We ran transition-state theory on optB88-vdW//r2SCAN+rVV10 on 1-octanethiol adsorbed on amorphous HfO2 with 6.7 OH per 100 Å² of surface (2.39 nm² supercell) (remark: not checked against measurements; one patch of a glass that a learned potential made) and found that its k_B T² d ln k_des/dT for molecular desorption at 250 °C is 1.56 eV, its log10 of the molecular desorption rate constant in s⁻¹ at 150 °C is 0.9, its log10 of the molecular desorption rate constant in s⁻¹ at 250 °C is 4.5, its log10 of the molecular desorption rate constant in s⁻¹ at 350 °C is 6.9 and its log10 of the molecular desorption rate constant in s⁻¹ at 450 °C is 8.6.